Computed values

compound & space group & system & functional & result \\
\hline
ScLiRb2F6 & Fm-3m, #225 & - & N12 & static relative permittivity 10.9 \\
InCu4Ca & F-43m, #216 & +0.75% uniaxial deformation along [001] & PET-OMat-S (machine-learned potential) & ΔE vs. the undeformed cell 0.238 meV per atom; uniaxial stress (tension positive) 0.619 GPa \\
Sn2Hf & Cmcm, #63 & biaxially strained by -2.25% in the (001) plane, cell otherwise fixed & DFT (r2SCAN) & softest optical mode frequency at q = 0 (negative if unstable) 67.77 1/cm \\
Pd7Zn & Fm-3m & on the lattice of Au7Zn & DFT (PBEsol) & λ 0.402; electronic mean free path ℓ at 300 K 4.775 nm \\
Be5Se2Te3 & I-4m2 & at 12 GPa & MGGAC & computed electronic band gap 2.41 eV \\
SnSi2 & I41/amd, #141 & - & hybrid DFT (HSE06) & computed electronic band gap 0.63 eV \\
In2Ag2MgLa & P-3m1, #164 & at the lattice parameters of SrMgAg2In2 & DFT (r2SCAN) & density of states within about 0.2 eV of the Fermi energy 0.568 states/eV per atom; polarization-averaged intraband plasma energy 4.671 eV; Drude plasma frequency for light polarized in the basal plane 4.952 eV; free-carrier plasma energy in the c direction 4.052 eV; direction-averaged resistivity scaling figure of merit (ρ_0λ) 14.48 10⁻¹⁶ Ω m²; basal-plane ρλ 13.22 10⁻¹⁶ Ω m² \\
ordered SrTe0.25Se0.75 & R-3m, #166 & - & DFT (PBEsol) & static relative permittivity 11.6 \\